Computed values

Crystal & Space group & Case & Functional & Result \\
\hline
SnGa$_3$Co$_4$ & No. 166 & neutral Co vacancy defect (Vac$_\text{Co}$) (next to 6 Co, 7 Ga and 1 Sn), calculated in a cell of 32 atoms & PBEsol & density of states N(E) averaged over approximately E$_F$ ± 0.4 eV 0.582 states/eV per atom; degree of spin polarisation around E$_F$ 0.58 %; maximum local spin moment 0.628 Bohr magnetons \\
Sn$_2$AuNi$_2$ & No. 156 & - & rMS-RPBEl & density of states N(E) averaged over approximately E$_F$ ± 0.4 eV 0.390 states/eV per atom \\
Ba2VS4 & P21/m & neutral S vacancy (site 1 of 3), 28-atom cell & HSE06 & density of states N(E) averaged over approximately E$_F$ ± 0.4 eV 0.022 states/eV per atom; degree of spin polarisation around E$_F$ 99.88 %; total spin magnetic moment of the cell 6 Bohr magnetons; maximum local spin moment 1.693 Bohr magnetons \\
A15 niobium-germanium & - & - & OFR2 & density of states N(E) averaged over approximately E$_F$ ± 0.4 eV 1.092 states/eV per atom \\
Ti$_2$SiGe$_3$ & No. 21 & neutral Ge vacancy defect (Vac$_\text{Ge}$) (10-fold site), calculated in a cell of 36 atoms & LDA & density of states N(E) averaged over approximately E$_F$ ± 0.4 eV 0.491 states/eV per atom \\
PbFrSb & No. 12 & Bi substitutional on Sb (Bi$_\text{Sb}$), 1 out of 12 & BEEF-vdW & density of states N(E) averaged over approximately E$_F$ ± 0.4 eV 0.226 states/eV per atom \\
RuMo$_2$TiN$_4$ & No. 164 & - & SG4 & density of states N(E) averaged over approximately E$_F$ ± 0.4 eV 0.635 states/eV per atom \\
Zn$_8$Zr$_3$Sc & No. 156 & neutral Zr vacancy defect (Vac$_\text{Zr}$) (next to 1 Sc, 12 Zn and 3 Zr), calculated in a cell of 36 atoms & PBEsol & density of states N(E) averaged over approximately E$_F$ ± 0.4 eV 0.866 states/eV per atom \\
Ti2IrSi2 & P4/mbm & - & PBEsol & density of states N(E) averaged over approximately E$_F$ ± 0.4 eV 0.538 states/eV per atom \\
Ba3TaSn2O9 & P4/mmm & neutral Ba vacancy (site 1 of 2), 30-atom cell & r2SCAN+D3(BJ) & density of states N(E) averaged over approximately E$_F$ ± 0.4 eV 0.000 states/eV per atom \\
BiTi$_4$Hf$_2$Sb & No. 2 & - & PBEsol & density of states N(E) averaged over approximately E$_F$ ± 0.4 eV 0.777 states/eV per atom; mixing energy relative to HfTi$_2$Sb and HfTi$_2$Bi in the Cmcm structure 4.309 meV/atom \\
GaIrFe & No. 189 & neutral Ir on the Ga site (Ir$_\text{Ga}$), calculated in a cell of 27 atoms & SCAN+rVV10 & density of states N(E) averaged over approximately E$_F$ ± 0.4 eV 0.523 states/eV per atom; degree of spin polarisation around E$_F$ -18.25 %; total spin magnetic moment of the cell 30.29 Bohr magnetons; maximum local spin moment 3.249 Bohr magnetons \\